We ran r2SCAN+U on Ba<sub>4</sub>Y<sub>2</sub>Fe<sub>2</sub>O<sub>11</sub>(110) surface (space group Pmc2<sub>1</sub>) (O-terminated, with 2 O beneath) and found that its Δz of surface O (positive away from the slab center) is -0.10 Å. When the (0001) surface of AgCu3O2 (space group R-3m) (ending in O over AgCu3) is calculated with r2SCAN, the Δz of surface O (positive away from the slab center) is 0.05 Å. We ran r2SCAN on MgTi<sub>2</sub>(PO<sub>4</sub>)<sub>3</sub>(11-26) surface (space group R-3c) (O-terminated, with O and 4 O beneath) and found that its Δz of surface O (positive away from the slab center) is -0.49 Å. We ran r2SCAN on Nb<sub>2</sub>PtGa<sub>3</sub>(10-10) surface (space group P6<sub>3</sub>/mmc) (Nb<sub>2</sub>Ga-terminated, with 2 Ga beneath) and found that its Δz of surface Nb (positive away from the slab center) is -0.35 Å and its Δz of surface Ga (positive away from the slab center) is 0.19 Å. When CeIr<sub>2</sub>(110) surface (space group Fd-3m) (terminated by a half layer of Ir, with CeIr beneath) is calculated with r2SCAN, the Δz of surface Ir (positive away from the slab center) is -0.38 Å. When Ca<sub>3</sub>Mg<sub>2</sub>Cu<sub>2</sub>As<sub>4</sub>(10-12) surface (space group P-3m1) (terminated by a half layer of Ca, with Cu beneath) is calculated with r2SCAN, the Δz of surface Ca (positive away from the slab center) is -0.54 Å. We ran r2SCAN on rhombohedral Ba<sub>2</sub>BiSbO<sub>6</sub>(10-11) surface (terminated by a half layer of Bi, with O beneath) and found that its Δz of surface Bi (positive away from the slab center) is -0.20 Å. We ran r2SCAN on the (010) surface of BaP2O6 (space group P212121) (ending in O over P and 2 O) and found that its Δz of surface O (positive away from the slab center) is 0.10 Å. We ran r2SCAN on LaScRh<sub>2</sub>Ga<sub>2</sub>(0001) surface (space group P-3m1) (terminated by a half layer of La, with Ga beneath) and found that its Δz of surface La (positive away from the slab center) is -0.45 Å. We ran r2SCAN+rVV10 on BaPtSb(0001) surface (space group P-6m2) (terminated by a half layer of Ba, with PtSb beneath) and found that its Δz of surface Ba (positive away from the slab center) is -0.48 Å. When the (100) surface of Gd2NCl3 (space group Pbcn) (ending in Cl over Gd) is calculated with r2SCAN, the Δz of surface Cl (positive away from the slab center) is 0.01 Å. We ran r2SCAN on Sc<sub>2</sub>(HPO<sub>3</sub>)<sub>3</sub>(10-10) surface (space group P6<sub>3</sub>/m) (H-terminated, with P beneath) and found that its Δz of surface H (positive away from the slab center) is -0.69 Å. When CsSi(P<sub>2</sub>O<sub>7</sub>)F(001) surface (space group P2<sub>1</sub>) (O-terminated, with Cs beneath) is calculated with r2SCAN, the Δz of surface O (positive away from the slab center) is -0.03 Å. When Bi<sub>3</sub>ScSe<sub>6</sub>(100) surface (space group P2<sub>1</sub>/m) (BiSe-terminated, with Se beneath) is calculated with r2SCAN+rVV10, the Δz of surface Se (positive away from the slab center) is 0.24 Å and the Δz of surface Bi (positive away from the slab center) is 0.01 Å. We ran r2SCAN on Ta<sub>2</sub>Co(101) surface (space group I4/mcm) (Ta-terminated, with Co beneath) and found that its Δz of surface Ta (positive away from the slab center) is -0.16 Å. We ran r2SCAN on TmPdAl(100) surface (space group Pnma) (Tm-terminated, with Al beneath) and found that its Δz of surface Tm (positive away from the slab center) is -0.21 Å. When La<sub>2</sub>PtAl<sub>6</sub>Si<sub>4</sub>(10-11) surface (space group R-3m) (La-terminated, with Al beneath) is calculated with r2SCAN, the Δz of surface La (positive away from the slab center) is -0.21 Å. We ran r2SCAN+rVV10 on CuC<sub>4</sub>N<sub>2</sub>H<sub>4</sub>Cl<sub>2</sub>(001) surface (space group C2/m) (Cl-terminated, with 2 H beneath) and found that its Δz of surface Cl (positive away from the slab center) is -0.03 Å. When the (101) surface of Ti3Pt4Bi2Sb2 (space group I-42m) (ending in half a plane of Bi over Pt) is calculated with r2SCAN, the Δz of surface Bi (positive away from the slab center) is -0.12 Å. When double perovskite Sr<sub>2</sub>NiTeO<sub>6</sub>(110) surface (space group C2/m) (terminated by a half layer of Ni, with O beneath) is calculated with r2SCAN+U, the Δz of surface Ni (positive away from the slab center) is -0.58 Å. When C<sub>16</sub>H<sub>17</sub>ClO<sub>2</sub>Sn(010) surface (space group Cc) (H-terminated, with H (out of HC), C<sub>2</sub>Cl (out of HC<sub>4</sub>Cl), H (out of H<sub>2</sub>C), C (out of HC<sub>2</sub>), HC, HC, HC (out of HC<sub>2</sub>), HC (out of H<sub>2</sub>C), O, H, HC<sub>2</sub> (out of HC<sub>4</sub>Cl), H<sub>3</sub>C, C (out of HC), H and Sn beneath) is calculated with r2SCAN+rVV10, the Δz of surface H (positive away from the slab center) is -0.05 Å. When Sr(AsF<sub>6</sub>)F(001) surface (space group P-1) (F-terminated, with F beneath) is calculated with r2SCAN, the Δz of surface F (positive away from the slab center) is -0.06 Å. We ran r2SCAN on NaTl-type NaIn(110) surface (NaIn-terminated, with NaIn beneath) and found that its Δz of surface Na (positive away from the slab center) is 0.58 Å and its Δz of surface In (positive away from the slab center) is -0.05 Å. We ran r2SCAN on La<sub>3</sub>CuN<sub>3</sub>(110) surface (space group P4/mmm) (La<sub>3</sub>CuN<sub>3</sub>-terminated, with La<sub>3</sub>CuN<sub>3</sub> beneath) and found that its Δz of surface La (positive away from the slab center) is -0.08 Å, its Δz of surface N (positive away from the slab center) is -0.18 Å and its Δz of surface Cu (positive away from the slab center) is -0.12 Å.